Task: estimate the r²SCAN ΔSCF on r²SCAN+rVV10 geometries result for a surface Hf atom (bonded to 5 O and N, and to F of the adsorbate; 1.1 Å below the adsorbate-free surface's top heavy atom; one of 2 alike) beside reacted hexafluorobutadiene (split into C4F5 (on O) and F (on Hf)) on aminated (001)-oriented monoclinic HfO$_{2}$ with surface densities of 3.8 nm⁻² for bridging NH$_{2}$ and 3.8 nm⁻² for bridging OH (adsorbate coverage of 0.95 per nm²) (remark: its lab check passed, but had no case like this; the surface is metastable, as it has a lower form; its calibration, in a metal, may not carry over; other products may be lower; less sure for a transition metal in a compound).
Answer: Hf 4f7/2 core ionization energy (relative to the vacuum level of the surface with no adsorbate, calibrated using one experimental peak) 20.60 eV